We ran r2SCAN+D3(BJ) on MoTiS4 [P-6m2] (under biaxial strain of +2% in the (0001) plane) and found that its mean density of states in a window of roughly ±0.2 eV centred on E_F is 0.344 states/eV per atom, its energy difference ΔE with respect to the unstrained lattice is 10.79 meV per atom and its mean in-plane stress (negative in compression) is 4.736 GPa. When Al3Ru2Nb [P4/mmm] ([001], [100] shear strain component = +3.38%) is calculated with MS-PBEl, the mean density of states in a window of roughly ±0.2 eV centred on E_F is 0.689 states/eV per atom, the energy difference ΔE with respect to the unstrained lattice is 6.352 meV per atom and the shear stress σ_s is 4.186 GPa. When V3TiC2N2 [P-6m2] is calculated with PET-OMat-S (machine-learned potential), the E_form is -0.78 eV atom⁻¹. When TiPdNiGa [F-43m] is calculated with PBEsol, the E_form is -0.59 eV atom⁻¹. When RuBaO4 [I4_1/a] is calculated with PBEsol (remark: not the ground state), the average volume per atom is 16.4 Å³ per atom. When Ni2SSe [P-4m2] (constrained to the Pt2SSe lattice) is calculated with PBEsol+DMFT, the maximum long-time d-shell magnetic moment in the paramagnetic phase is 0.668 μB, the instantaneous d-shell moment (maximum over sites) is 1.111 μB and the quasiparticle mass enhancement 1/Z is 3.312. We ran PBEsol on Ba2TiBiSe6 [R-3] (on the lattice of Sr2TiBiSe6) (remark: doubtful: the average over energy may be far from the value at the Fermi level itself, and can even change the other way) and found that its mean density of states in a window of roughly ±0.2 eV centred on E_F is 0.541 states/eV per atom. When RuCr4 [I4/m] (under biaxial strain of -3% in the (100) plane) is calculated with PBEsol+DMFT, the maximum long-time d-shell magnetic moment in the paramagnetic phase is 0.202 μB, the instantaneous d-shell moment (maximum over sites) is 1.946 μB and the quasiparticle mass enhancement 1/Z is 1.260.